First-principles data

Crystal  System  Method  Remark  Result
non-crystalline In–Ga–Zn oxide with [In]:[Ga]:[Zn] = 3:2:1  In atom (bonded to 6 O; 3.80 Å from the defect) at interstitial H (charge +1; as a hydroxyl; nearest metals Zn at 2.3 Å, Ga at 2.4 Å, In at 2.6 Å, Ga at 3.0 Å and In at 3.0 Å)  LAK on r²SCAN geometries  such values missed their lab check, which had only other elements; a learned potential made the glass  quadrupole coupling C_Q of ¹¹⁵In 356 MHz
non-crystalline In–Ga–Zn oxide with [In]:[Ga]:[Zn] = 1:2:1  O atom (bonded to 3 Ga at 1.83 to 1.99 Å), no defects, quench #6  HSE06 on r²SCAN geometries  such values missed their lab check; a learned potential made the glass  quadrupole coupling C_Q of ¹⁷O 5.92 MHz